Calculated properties

Task: estimate the PBEsol result for a BaTiO$_{3}$-based perovskite alloy with 1 Al on the Ti sublattice and 1 F on the O sublattice per 8 formula units (lowest arrangement found, stress-free, space group Cm, pseudocubic axes a ≤ b ≤ c) (remark: the same calculation in r2SCAN+rVV10 missed its lab check; the cell is polar, so this may be a frozen ferroelectric's response).
Answer: soft phonon frequency for polarization along a 93 1/cm, frequency of the soft mode polarized along b 93 1/cm, frequency of the c-polarised soft phonon 163 1/cm, proportion of the ionic dielectric response along a arising from the soft phonon 0.11, soft-mode fraction of the ionic dielectric tensor component ε$_{ion}$,bb 0.11 and proportion of the ionic dielectric response along c arising from the soft phonon 0.26

Q: What does ωB97M-V//ωB97X-D3(BJ) give for gaseous VBr2⁻ (anion of: vanadium dibromide)?
A: The 2S+1 (ground state) is 5.

Q: What does HSE06 on r2SCAN geometries give for an In atom (bonded to 5 O; 2.93 Å from the defect) at interstitial H (charge +1; as a hydroxyl; nearest metals Zn at 2.4 Å, Zn at 2.4 Å, In at 2.5 Å, Zn at 2.8 Å and In at 2.9 Å) in In-Ga-Zn oxide (amorphous, 5:1:6 metal atomic ratio) (remark: such values missed their lab check, which had only other elements; a learned potential made the glass)?
A: The ¹¹⁵In quadrupole coupling C_Q (eQV_zz/h) is 250 MHz.

Q: What does DD-r2SCAN give for a H interstitial next to a N atom occupying an O lattice site ($\mathrm{H_{i}}$–$\mathrm{N_{O}}$) in monoclinic ZrO$_{2}$ (in its lowest form at each charge) (remark: not checked against measurements)?
A: The relaxation volume for q = +2, E$_{F}$ at the VBM is 2.4 Å3, the relaxation volume for q = +2, E$_{F}$ at the CBM is 3.0 Å3, the ∂E^f/∂ε$_{biax}$, (001) plane, tensile ε > 0, q = +2, E$_{F}$ = VBM is -21 meV/% and the strain sensitivity of the charged-state formation energy at the VBM, q = +2, uniaxial tensile stress along [100], signed per unit tensile strain is 30 meV/%.

Q: What does r2SCAN-D4//PBE0-D3(BJ) give for the gas-phase reaction Ge(NMe2)4 + HF → GeF(NMe2)3 + HNMe2 (remark: not checked against measurements)?
A: The 298 K reaction enthalpy is -67.0 kJ/mol.

Task: estimate the PBEsol result for perovskite SrHfO3 with 2 Ca for Sr in 8 formula units (one quasi-random cell, stress-free, space group P21/m) (remark: not checked against measurements).
Answer: lowest optical phonon frequency at q = 0 (40-atom cell, no non-analytic correction) 67 1/cm and highest Γ-point optical phonon frequency (40-atom cell, without LO-TO splitting) 804 1/cm

Task: estimate the optB88-vdW//rev-vdW-DF2 result for MoO$_{2}$F adsorbed on Mo(110) with an Si precoverage of 16.9 nm⁻² (1.12 nm² cell) (remark: the same calculation in rev-vdW-DF2 missed its lab check on clean surfaces; the surface itself rearranges; the layer rearranges into a higher form than its reference, and a lower one may exist; an adsorbed state may be short-lived).
Answer: surface binding energy of the adsorbate, E$_{b}$ (negative if bound) -3.31 eV and adsorption energy difference from the bare surface (positive if weaker) 1.97 eV

Q: What does RPBE on rev-vdW-DF2 geometries give for single Y atom on S-deficient freestanding monolayer 1H-TaS$_{2}$, one S atom removed from the top surface (remark: the same calculation in r2SCAN+rVV10 missed its lab check)?
A: The E$_{bind}$ at the most favourable binding site, free-atom reference, positive when bound is 5.31 eV, the saddle-point energy for permeation relative to the free atom is -1.90 eV, the energy change from an adatom on the pristine sheet to the most stable site is 0.56 eV and the energy change from an adatom on the pristine sheet to the transition state for crossing the sheet is 3.97 eV.

Task: estimate the r2SCAN with half a core hole result for an O atom (neighbours Zn at 1.88 Å (which has 4 O), Zn at 1.92 Å (4 O), Zn at 1.98 Å (4 O), Zn at 2.14 Å (5 O); 3.51 Å from the defect) at an O vacancy (charge 0; the missing O was bonded to 1 In, 1 Ga and 2 Zn; nearest metals Zn at 1.7 Å, Zn at 1.7 Å, Ga at 1.7 Å, In at 2.4 Å and In at 3.4 Å) in a-InGaZnO$_{4}$ cooled at a rate of 270 × 10¹² K/s (1 eV broadening, energy scale calibrated to ZnO's measured peak) (remark: such values missed their lab check; a learned potential made the glass; includes a lasting rearrangement of the glass).
Answer: O K-edge absorption onset at a cross section of 0.25 Mb 531.85 eV, spectral centroid E$_{c}$ of the oxygen K-edge absorption in the range 528 to 548 eV 538.92 eV, E$_{peak}$ (O K-edge XAS, peak 1 of 4) 534.7 eV, O K-edge absorption peak energy (2nd of 4 peaks) 537.6 eV, O K-edge absorption peak energy (3rd of 4 peaks) 540.7 eV and energy of the 4th of 4 peaks in the oxygen K-edge X-ray absorption spectrum 543.3 eV

Q: What does r2SCAN+rVV10 give for the band of the Si-O stretch of O bonded to Hf and Si (one mode per cell) at the reacting site after the step O-H* + Hf(OMe)4 → O-Hf(OMe)3* + MeOH on low-cristobalite SiO$_{2}$(101) (single-silanol coverage: 4.9 nm⁻²) (1.6 nm² cell) (remark: such values missed their lab check in r2SCAN+rVV10; the product may have lower forms)?
A: The vibrational frequency in the harmonic approximation is 1044 1/cm and the harmonic frequency with H replaced by D is 1033 1/cm.

Task: estimate the rev-vdW-DF2 result for additional H adatom on Rh(111) already carrying 7.6 H atoms/nm² (1.57 nm² cell).
Answer: shortest H–Rh bond length between adsorbate and surface 1.84 angstrom

Q: What does r2SCAN+rVV10 give for one H2O molecule in non-crystalline SiOₓ of composition x = 1.75 (Si$_{40}$O$_{70}$ cell) (at one cell's lowest site, centred 2.84 Å from the nearest atom of the undisturbed glass, closest contact H to O 2.13 Å) (remark: not checked against measurements; the glass is a bond-switching model)?
A: The ΔE$_{sol}$ (free gas → dissolved state, negative if exothermic) is -0.52 eV and the solution-energy zero-point correction ΔE$_{ZPE}$ is 0.09 eV.

Q: What does CCSD(T)//ωB97X-D3(BJ) give for e + ZnCl(O$_{2}$CH) → Zn(O$_{2}$CH)⁻ + Cl (gas-phase dissociative attachment, rearranged anion) (remark: not checked against measurements)?
A: The reaction threshold energy from thermochemistry at 0 K is 2.57 eV.

Task: estimate the transition-state theory on r2SCAN+rVV10 result for H2O adsorbed on a full inhibitor layer of butanal (bound by butanal → C4H7O* + ½ H2; 4.0 per nm²) on W (110), bare (1.48 nm² cell, gas at 10 Pa) (remark: this method missed its lab check on layers' densities and losses).
Answer: log10(equilibrium coverage) of the molecularly adsorbed species at 250 °C, as a fraction of sites and with reactions neglected -5.6

Q: What does r2SCAN on r2SCAN+rVV10 geometries give for a Mo atom (in ClMoO2; bonded to 2 O and Cl, and to 2 N and Ga of the surface) of the adsorbed product of the step MoO2Cl2 → MoO2Cl* + Cl* on clean GaN(10-10) surface (coverage 1.01 per nm²) (remark: the product may have lower forms; less sure, as electrons probably drifted into a level that the hole pulls down)?
A: The Bader charge on core-ionised Mo, counting the hole's positive charge is 2.08 e and the Bader electrons gained by the adsorbate upon core-hole creation (overestimates the charge transfer) is 0.80.

Task: estimate the LDA result for wurtzite-type AlN containing 4.17 at.% substitutional phosphorus on an anion basis (stress-free, Al48P2N46 cell) (remark: the same calculation in r2SCAN+rVV10 missed its lab check).
Answer: square of the thickness-mode electromechanical coupling factor k$_{t}$ 7.6 %

Task: estimate the transition-state theory on r2SCAN+rVV10 result for tetrakis(dimethylamido)hafnium adsorbed on a full inhibitor layer of benzotriazole (bound by benzotriazole + NH2* → C6H4N3* + NH3; 3.4 per nm²) on a-Si$_{3}$N$_{4}$ with 4.3 NH$_{2}$/nm² and 4.3 NH/nm² (1.16 nm² cell) (remark: not checked against measurements; one patch of a glass that a learned potential made; the slab has a lower form; with estimated vibrations).
Answer: log10 of the first-order rate constant for molecular desorption in s⁻¹ at 150 °C 11.7

Task: estimate the r2SCAN on HSE06 geometries result for a vacancy of Hf next to a vacancy of O in HfO2 (space group Pca21) (charge -3, spin 1/2, on the O site with 3 Hf at a mean 2.10 Å, about C1 symmetry, nucleus: O with 4 Hf at 2.12 to 2.24 Å, 2.24 Å from the atom with the most spin) (remark: the electron may be partly the host's own; in a test radical the isotropic part was over 25% off the all-electron value).
Answer: a$_{iso}$(¹⁷O) -16.4 MHz and ¹⁷O axial hyperfine parameter b with A∥ = a + 2b -1.45 MHz

Task: estimate the r2SCAN+rVV10 result for one W atom on free-standing monolayer h-BN with a six-atom hole (one ring) (remark: not checked against measurements; the atom falls into the opening, which then holds it; leaving the opening costs more).
Answer: penetration barrier through the sheet from the landing site 0.00 eV

Task: estimate the HISS result for oxygen vacancy (V_O) close to the interface between amorphous SiO$_{2}$ and amorphous InGaZnO$_{4}$ (1.2 Å into the amorphous InGaZnO4 from interface 2, at a site bonded to 3 In, Fermi level at the VBM of amorphous InGaZnO4, against O2 molecules) (remark: one site in one model; includes a wider rearrangement of the stack; not converged with the cell's size; a lower structure may be missing; not checked against measurements).
Answer: E$_{f}$ (q = +2) -1.84 eV

Task: estimate the PBE0-D3(BJ)//ωB97X-D3(BJ) result for the gas-phase dissociative ionization e⁻ + NsBu2 → CH3CH2CH(CH3)N⁺ (rearranged) + CH3CHCH2CH3 + 2 e⁻ (parent molecule: di-sec-butylaminyl radical) (remark: not checked against measurements).
Answer: reaction threshold energy from thermochemistry at 0 K 9.18 eV

Task: estimate the harmonic transition-state theory on r2SCAN+rVV10//rev-vdW-DF2 result for SiCl$_{3}$F_ad → SiCl$_{3}$_ad + F_ad on PtSi (011) (Si-terminated, axes b < a < c) (remark: the same calculation in rev-vdW-DF2 missed its lab check on barriers).
Answer: log₁₀ of the forward rate constant k$_{f}$ (s⁻¹) at 200 °C 2.1, log₁₀ of the forward rate constant k$_{f}$ (s⁻¹) at 300 °C 3.9, log₁₀ of the forward rate constant k$_{f}$ (s⁻¹) at 400 °C 5.2, base-10 logarithm of the per-site reverse rate constant in s⁻¹ at 300 °C and unit coverages -8.9 and log10 γ at 300 °C, γ = reaction probability per gas-surface collision -8.8

Q: What does a mean-field microkinetic model on RPBE//rev-vdW-DF2 (worse than guessing on published processes) give for thermal ALD of Ru on Ru(0001) from Ru(C6H6)(tmm), then (CH3)2NNH2 (doses: 10 Pa for 2 s then 100 Pa for 10 s, with 5 s purges, tmm: trimethylenemethane) (remark: this model missed its lab check; the model has no sink for the precursor's carbon, so any that stays limits growth; no growth of Ru; that may be false, as this functional puts deposition too far uphill)?
A: The net Ru atom uptake per ALD cycle at 400 °C is 0.00 atoms/nm².

Q: What does ωB97M-V with measured sublimation enthalpies and rev-vdW-DF2's formation energy of the solid give for the reaction Mo((CH3)3CN)2(N(CH3)2)2(g) + 2 SiH3N(CH3)2(g) → MoSi2(s) + 2 CH3C(CH2)CH3(g) + 4 CH3NCH2(g) + 6 H2(g) + N2(g) (remark: this method missed its lab check)?
A: The enthalpy change of the reaction at 298 K is 2.80 eV.